| crystal | symmetry | functional | remark | mixing enthalpy with respect to C2/m Sr4PBr5 and C2/m Ba4PBr5 [meV atom⁻¹] |
|---|---|---|---|---|
| Ba3SrPBr5 | No. 44 | GGA-PBEsol | doubtful: the cell and its end members may not have kept one structure | -7.295 |
| Ba2Sr2PBr5 | No. 71 | MACE-MPA-0+D3(BJ) (machine-learned potential) | doubtful: the cell and its end members may not have kept one structure | -23.43 |